aqueous cleavage of the Sn-O bond of Sn(OH)3-OGa(OH)2(H2O) (a cluster model of an oxide of In, Ga, Zn or Sn, such as IGZO or ITO) by acid hydrolysis with H3O⁺, 3 further explicit waters, etchant at 1 mol/L, hydrolysis by PBE0-D3(BJ)/SMD//B3LYP-D4 (remark: this method missed its lab check; the metal has fewer neighbors than in many solids, so may react far more easily than its film; the metal may hold too few waters; ωB97M-V's barriers on metals are below measured ones; forms with a further bridge, which can be much lower, were left out) => Gibbs energy barrier at 25 °C (largest rise from the reactants or any minimum reached first) 33.9 kJ/mol, log10 of the Eyring rate per bond in s⁻¹ (25 °C, 1 mol/L of etchant) 6.8
aqueous-phase Ge–F scission of Ge(OH)3-F by HCl, 3 further explicit waters, etchant at 1 mol/L, its parts already together, associative path by ωB97M-V/SMD//B3LYP-D4 (remark: this method missed its lab check) => Gibbs energy barrier at 25 °C (largest rise from the reactants or any minimum reached first) 28.6 kJ/mol, log10 of the Eyring rate per bond in s⁻¹ (25 °C, 1 mol/L of preassociated etchant) 7.8
water-induced splitting of the Si–N linkage of Si(NHSiH3)2(OH)-NHSiH3 (a molecular model of silicon nitride) in aqueous media, 3 further explicit waters, in pure water, an alternative to the lowest path found, associative path by ωB97M-V/C-PCM//B3LYP-D4 (remark: this method missed its lab check; ωB97M-V's Si-N barriers are far below those from measured etch rates) => Gibbs energy barrier at 25 °C (largest rise from the reactants or any minimum reached first) 112.7 kJ/mol
the aqueous cleavage of the Ge-Ge bond of Ge(GeH3)3-GeH3 (a cluster model of germanium) by water, 3 further explicit waters, in pure water, an alternative to the lowest path found, direct path with no adduct by ωB97M-V/C-PCM//B3LYP-D4 (remark: this method missed its lab check; ωB97M-V's barriers for Ge and SiGe are far above those from measured etch rates) => Gibbs energy barrier at 25 °C (largest rise from the reactants or any minimum reached first) 211.1 kJ/mol
oxidation of the Ge-Sn bond in the GeSn cluster model GeF3-SnH3 by aqueous peracetic acid, 3 further explicit waters, etchant at 1 mol/L, multistep oxidation by LC-ωPBE-D3(BJ)/SMD//B3LYP-D4 (remark: this method missed its lab check) => Gibbs energy barrier at 25 °C (largest rise from the reactants or any minimum reached first, even off the path) 109.1 kJ/mol, log10 of the Eyring rate per bond in s⁻¹ (25 °C, 1 mol/L of etchant) -6.3
the aqueous cleavage of the Si-N bond of Si(OH)3-N(SiH3)2 (a cluster model of silicon nitride) by HF with H3PO4, 3 further explicit waters, etchant at 1 mol/L, its parts already together, an alternative to the lowest path found, associative path by LC-ωPBE-D3(BJ)/SMD//B3LYP-D4 (remark: this method missed its lab check; ωB97M-V's Si-N barriers are far below those from measured etch rates) => Gibbs energy barrier at 25 °C (largest rise from the reactants or any minimum reached first) 66.1 kJ/mol
Si–O bond cleavage in Si(OSiH3)2(OH)-OSiH3 (a cluster model of SiO2) by H3PO4 together with H3O⁺ in aqueous solution, 3 further explicit waters, etchant at 1 mol/L, its parts already together, associative path by PBE0-D3(BJ)/SMD//B3LYP-D4 (remark: this method missed its lab check) => Gibbs energy barrier at 25 °C (largest rise from the reactants or any minimum reached first) 68.6 kJ/mol, log10 of the Eyring rate per bond in s⁻¹ (25 °C, 1 mol/L of preassociated etchant) 0.8
aqueous oxidation of the Si-H bond of Si(OSiH3)3-H (a cluster model of silicon's native oxide) by H2O2 with NH3, 3 further explicit waters, etchant at 1 mol/L, its parts already together, multistep oxidation by ωB97M-V/SMD//B3LYP-D4 (remark: this method missed its lab check) => Gibbs energy barrier at 25 °C (largest rise from the reactants or any minimum reached first) 91.0 kJ/mol, log10 of the Eyring rate per bond in s⁻¹ (25 °C, 1 mol/L of preassociated etchant) -3.1
the aqueous cleavage of the Si-N bond of SiF3-NH2 (a cluster model of silicon nitride) by water (helped by H3PO4), 3 further explicit waters, etchant at 1 mol/L, associative path by ωB97M-V/C-PCM//B3LYP-D4 (remark: this method missed its lab check; ωB97M-V's Si-N barriers are far below those from measured etch rates) => Gibbs energy barrier at 25 °C (largest rise from the reactants or any minimum reached first, even off the path) 64.3 kJ/mol, log10 of the Eyring rate per bond in s⁻¹ (25 °C, 1 mol/L of etchant) 1.5
breaking of the Si–N bond by two molecules of aqueous HF in a SiF3-N(SiH3)2 cluster representing silicon nitride, 3 further explicit waters, etchant at 1 mol/L, its parts already together, associative path by r²SCAN-D4/SMD//B3LYP-D4 (remark: this method missed its lab check; ωB97M-V's Si-N barriers are far below those from measured etch rates) => Gibbs energy barrier at 25 °C (largest rise from the reactants or any minimum reached first) 32.8 kJ/mol, log10 of the Eyring rate per bond in s⁻¹ (25 °C, 1 mol/L of preassociated etchant) 7.0
reaction of the F⁻ anion with Si(OH)3–SnH3 (model compound for SiGeSn) that cleaves the Si–Sn linkage in water, 3 further explicit waters, etchant at 1 mol/L, associative path by LC-ωPBE-D3(BJ)/SMD//B3LYP-D4 (remark: this method missed its lab check) => Gibbs energy barrier at 25 °C (largest rise from the reactants or any minimum reached first) 43.0 kJ/mol, log10 of the Eyring rate per bond in s⁻¹ (25 °C, 1 mol/L of etchant) 5.3
NH3-promoted aqueous-phase hydrolysis of the Ti-O linkage in the Ti(OH)3-OTi(OH)3 cluster representing TiO2, 3 further explicit waters, etchant at 1 mol/L, hydrolysis by LC-ωPBE-D3(BJ)/SMD//B3LYP-D4 (remark: this method missed its lab check; the metal has fewer neighbors than in many solids, so may react far more easily than its film; the metal may hold too few waters; ωB97M-V's barriers on metals are below measured ones; forms with a further bridge, which can be much lower, were left out) => Gibbs energy barrier at 25 °C (largest rise from the reactants or any minimum reached first) 41.4 kJ/mol, log10 of the Eyring rate per bond in s⁻¹ (25 °C, 1 mol/L of etchant) 5.5
the aqueous cleavage of the Si-N bond of Si(NH2)F2-NH2 (a cluster model of silicon nitride) by F⁻, 3 further explicit waters, etchant at 1 mol/L, associative path by ωB97M-V/C-PCM//B3LYP-D4 (remark: this method missed its lab check; ωB97M-V's Si-N barriers are far below those from measured etch rates) => Gibbs energy barrier at 25 °C (largest rise from the reactants or any minimum reached first) 52.0 kJ/mol, log10 of the Eyring rate per bond in s⁻¹ (25 °C, 1 mol/L of etchant) 3.7
aqueous oxidation of the Si-Si bond of SiH-Si across the dimer of a nine-atom cage cut from Si(100) and capped with H (a cluster model of silicon) by H2O2, 3 further explicit waters, etchant at 1 mol/L, an alternative to the lowest path found, one-step oxidation by ωB97M-V/C-PCM//B3LYP-D4 (remark: this method missed its lab check) => Gibbs energy barrier at 25 °C (largest rise from the reactants or any minimum reached first) 140.7 kJ/mol
the aqueous cleavage of the Si-C bond of Si(OH)3-CH2SiH3 (a cluster model of SiC or SiCO) by H3PO4, 3 further explicit waters, etchant at 1 mol/L, dissociative path by ωB97M-V/SMD//B3LYP-D4 (remark: this method missed its lab check) => Gibbs energy barrier at 25 °C (largest rise from the reactants or any minimum reached first) 147.5 kJ/mol, log10 of the Eyring rate per bond in s⁻¹ (25 °C, 1 mol/L of etchant) -13.0, log10 of the second-order Eyring rate constant per bond in L mol⁻¹ s⁻¹ (25 °C, dilute limit) -13.0
the aqueous cleavage of the Ge-O bond of GeCl2(OH)-OGeH3 (a cluster model of GeO2) by HF with H3O⁺, 3 further explicit waters, etchant at 1 mol/L, its parts already together, associative path by PBE0-D3(BJ)/SMD//B3LYP-D4 (remark: this method missed its lab check) => Gibbs energy barrier at 25 °C (largest rise from the reactants or any minimum reached first) 45.2 kJ/mol, log10 of the Eyring rate per bond in s⁻¹ (25 °C, 1 mol/L of preassociated etchant) 4.9
aqueous-phase scission of the Si-C linkage by HF2⁻ in the Si(OH)F2-CH3 cluster representing an organosilicate low-κ dielectric, 3 further explicit waters, etchant at 1 mol/L, an alternative to the lowest path found, associative path by LC-ωPBE-D3(BJ)/SMD//B3LYP-D4 (remark: this method missed its lab check) => Gibbs energy barrier at 25 °C (largest rise from the reactants or any minimum reached first) 144.2 kJ/mol
aqueous In(OH)2(H2O)-PH2 + HF reaction (In–P cleavage, InP cluster model), no further explicit waters, etchant at 1 mol/L, a path on which the metal first binds the new group by LC-ωPBE-D3(BJ)/SMD//B3LYP-D4 (remark: this method missed its lab check; the metal has fewer neighbors than in many solids, so may react far more easily than its film; the metal may hold too few waters; ωB97M-V's barriers on metals are below measured ones) => Gibbs energy barrier at 25 °C (largest rise from the reactants or any minimum reached first, even off the path) 87.1 kJ/mol, log10 of the Eyring rate per bond in s⁻¹ (25 °C, 1 mol/L of etchant) -2.5
aqueous cleavage of the Si-Si bond of SiF-Si under the dimer of a nine-atom cage cut from Si(100) and capped with H (a cluster model of silicon) by water, 3 further explicit waters, in pure water, direct path with no adduct by ωB97M-V/SMD//B3LYP-D4 (remark: this method missed its lab check; a structure keeps a stray imaginary mode; the vibrations don't confirm a saddle; a lower path may exist) => Gibbs energy barrier at 25 °C (largest rise from the reactants or any minimum reached first) 95.8 kJ/mol, log10 of the Eyring rate per bond in s⁻¹ (25 °C, in pure water) -4.0
aqueous cleavage of the B-O bond of [B(OH)F2-OSiH3]⁻ (a cluster model of borosilicate glass) by water, 3 further explicit waters, in pure water, dissociative path by LC-ωPBE-D3(BJ)/SMD//B3LYP-D4 (remark: this method missed its lab check; rough, as its top isn't a saddle) => Gibbs energy barrier at 25 °C (largest rise from the reactants or any minimum reached first) 113.6 kJ/mol, log10 of the Eyring rate per bond in s⁻¹ (25 °C, in pure water) -7.1
Ge–Ge bond rupture on OH⁻ attack in aqueous medium (germanium represented by the cluster GeH2F–GeH3), 3 further explicit waters, etchant at 1 mol/L, associative path by ωB97M-V/SMD//B3LYP-D4 (remark: this method missed its lab check; ωB97M-V's barriers for Ge and SiGe are far above those from measured etch rates) => Gibbs energy barrier at 25 °C (largest rise from the reactants or any minimum reached first) 83.2 kJ/mol, log10 of the Eyring rate per bond in s⁻¹ (25 °C, 1 mol/L of etchant) -1.8, log10 of the second-order Eyring rate constant per bond in L mol⁻¹ s⁻¹ (25 °C, dilute limit) -0.9
aqueous GaCl2(H2O)-SbH2 + HF reaction (Ga–Sb cleavage, GaSb cluster model), 3 further explicit waters, etchant at 1 mol/L, a path on which the metal first binds the new group by PBE0-D3(BJ)/SMD//B3LYP-D4 (remark: this method missed its lab check; the metal has fewer neighbors than in many solids, so may react far more easily than its film; the metal may hold too few waters; ωB97M-V's barriers on metals are below measured ones) => Gibbs energy barrier at 25 °C (largest rise from the reactants or any minimum reached first) 71.9 kJ/mol, log10 of the Eyring rate per bond in s⁻¹ (25 °C, 1 mol/L of etchant) 0.2
Ti(OH)3-NH2 + H2O2 reaction (aq, Ti–N cleavage, O–O retained, cluster model of oxidized Ti nitride surface), 3 further explicit waters, etchant at 1 mol/L, a path on which the metal first binds the new group by LC-ωPBE-D3(BJ)/SMD//B3LYP-D4 (remark: this method missed its lab check; the metal has fewer neighbors than in many solids, so may react far more easily than its film; the metal may hold too few waters; ωB97M-V's barriers on metals are below measured ones) => Gibbs energy barrier at 25 °C (largest rise from the reactants or any minimum reached first) 53.2 kJ/mol, log10 of the Eyring rate per bond in s⁻¹ (25 °C, 1 mol/L of etchant) 3.5
wet-etch reaction in which aqueous OH⁻ cleaves the Si-N bond of SiH(NH2)2-NHSiH3 (a molecular model of polysilazane or H-rich nitride), 3 further explicit waters, etchant at 1 mol/L, associative path by ωB97M-V/SMD//B3LYP-D4 (remark: this method missed its lab check; ωB97M-V's Si-N barriers are far below those from measured etch rates) => Gibbs energy barrier at 25 °C (largest rise from the reactants or any minimum reached first) 56.6 kJ/mol, log10 of the Eyring rate per bond in s⁻¹ (25 °C, 1 mol/L of etchant) 2.9, log10 of the second-order Eyring rate constant per bond in L mol⁻¹ s⁻¹ (25 °C, dilute limit) 2.9
Si-Ge bond breaking by HF2⁻(aq) in SiGe modeled as a Si(SiH3)2(OH)-GeH3 cluster, 3 further explicit waters, etchant at 1 mol/L, associative path by r²SCAN-D4/SMD//B3LYP-D4 (remark: this method missed its lab check; rough, as its top isn't a saddle; ωB97M-V's barriers for Ge and SiGe are far above those from measured etch rates) => Gibbs energy barrier at 25 °C (largest rise from the reactants or any minimum reached first) 58.6 kJ/mol, log10 of the Eyring rate per bond in s⁻¹ (25 °C, 1 mol/L of etchant) 2.5
the aqueous cleavage of the Si-Si bond of SiH-Si across the dimer of a nine-atom cage cut from Si(100) and capped with H (a cluster model of silicon) by OH⁻, 3 further explicit waters, etchant at 1 mol/L, associative path by LC-ωPBE-D3(BJ)/SMD//B3LYP-D4 (remark: this method missed its lab check) => Gibbs energy barrier at 25 °C (largest rise from the reactants or any minimum reached first) 62.4 kJ/mol, log10 of the Eyring rate per bond in s⁻¹ (25 °C, 1 mol/L of etchant) 1.9
aqueous-phase Si–Si bond scission by water (aided by HF) in the SiH2(SiH3)-SiH3 cluster model of Si, 3 further explicit waters, etchant at 1 mol/L, direct path with no adduct by ωB97M-V/SMD//B3LYP-D4 (remark: this method missed its lab check) => Gibbs energy barrier at 25 °C (largest rise from the reactants or any minimum reached first) 139.7 kJ/mol, log10 of the Eyring rate per bond in s⁻¹ (25 °C, 1 mol/L of etchant) -11.7, log10 of the second-order Eyring rate constant per bond in L mol⁻¹ s⁻¹ (25 °C, dilute limit) -11.7
aqueous hydrolysis of the Si-O bond of Si(NHSiH3)(OSiH3)(OH)-OSiH3 (SiON cluster model) assisted by H3PO4, 3 further explicit waters, etchant at 1 mol/L, associative path by PBE0-D3(BJ)/SMD//B3LYP-D4 (remark: this method missed its lab check) => Gibbs energy barrier at 25 °C (largest rise from the reactants or any minimum reached first) 80.2 kJ/mol, log10 of the Eyring rate per bond in s⁻¹ (25 °C, 1 mol/L of etchant) -1.3
aqueous cleavage of the P-O bond of [PH(O)(OH)-OPH(O)2]⁻ by water, 3 further explicit waters, in pure water, direct path with no adduct by ωB97M-V/C-PCM//B3LYP-D4 (remark: this method missed its lab check) => Gibbs energy barrier at 25 °C (largest rise from the reactants or any minimum reached first) 98.3 kJ/mol, log10 of the Eyring rate per bond in s⁻¹ (25 °C, in pure water) -4.4
the aqueous cleavage of the Si-N bond of SiF3-NHSiH3 (a cluster model of silicon nitride) by H2PO4⁻, 3 further explicit waters, etchant at 1 mol/L, an alternative to the lowest path found, associative path by ωB97M-V/C-PCM//B3LYP-D4 (remark: this method missed its lab check; ωB97M-V's Si-N barriers are far below those from measured etch rates) => Gibbs energy barrier at 25 °C (largest rise from the reactants or any minimum reached first) 48.7 kJ/mol
H2SO4-assisted hydrolysis of the Si–N bond in the silicon nitride cluster model Si(NHSiH3)3-NH2 in aqueous solution, 3 further explicit waters, etchant at 1 mol/L, its parts already together, associative path by r²SCAN-D4/SMD//B3LYP-D4 (remark: this method missed its lab check; ωB97M-V's Si-N barriers are far below those from measured etch rates) => Gibbs energy barrier at 25 °C (largest rise from the reactants or any minimum reached first) 37.3 kJ/mol, log10 of the Eyring rate per bond in s⁻¹ (25 °C, 1 mol/L of preassociated etchant) 6.3
aqueous cleavage of the P-O bond of PO(OH)2-OSi(OH)3 (a cluster model of phosphosilicate glass) by F⁻, 3 further explicit waters, etchant at 1 mol/L, an alternative to the lowest path found, dissociative path by ωB97M-V/C-PCM//B3LYP-D4 (remark: this method missed its lab check; rough, as a constrained structure stands in for a saddle) => Gibbs energy barrier at 25 °C (largest rise from the reactants or any minimum reached first) 152.5 kJ/mol